Computed values

[LDA on r²SCAN+rVV10 geometries] free-standing ZrO2 slab (parent phase: tetragonal P42/nmc, orientation: (001), cation layers: 6), indexed with a = 3.6 Å, b = 3.6 Å, c = 5.2 Å, no adsorbates (remark: not checked against measurements; it may have no barrier to the lower form; only metastable): specific surface energy (mean of both faces) = 1.66 J/m2, energy measured from that of the bulk P21/c monoclinic structure = 502.1 meV per cation, absolute vacuum-level difference between the two surfaces = 0.00 eV
[rev-vdW-DF2 with spin-orbit coupling] an antiparallel bilayer of GaSe-type AlS on HfS2 in AbC AccA stacking, sites lettered from the bottom, anions in capitals, strained to a common lattice (remark: not checked against measurements): VBM relative to the vacuum level above (at 0.27 of the way from Γ to K) = -6.294 eV, VBM weight on layer 1 from the bottom = 18 %, VBM weight on layer 2 from the bottom = 82 %, CBM energy at the M point referenced to the top-surface vacuum level = -5.345 eV, layer-projected weight of the conduction band minimum (CBM) on layer 1 from the bottom = 99 %, layer-projected weight of the conduction band minimum (CBM) on layer 2 from the bottom = 1 %